First-principles data

r²SCAN on HSE06 geometries run on α-quartz SiO2 (space group P3221), C on Si's site next to interstitial O, charge -1, spin 1/2, about C1 symmetry, nucleus: O with 1 Si at 1.64 Å, part of the defect and with the most spin (remark: this charge is never the stable one; in a test radical the isotropic part was over 25% off the all-electron value) finished: ¹⁷O A_iso = -92.7 MHz, anisotropic ¹⁷O hyperfine coupling constant b (A∥ = a + 2b) = -125 MHz
r²SCAN+rVV10 run on otherwise H-covered Si(001)-2×1, band of the symmetric Ge-H stretch of GeH3 bonded to Si (one mode per cell) at the reacting site after the step Ge2H6(g) → GeH3* + GeH3* (at neighbouring atoms of two dimers in one row (bare Si and bare Ge)), 2.4 nm² cell (remark: the product may have lower forms) finished: average length of the stretching bonds = 1.529 angstrom, bond-parallel Cartesian force constant k_∥ between the two bonded atoms = 15.7 eV/Å²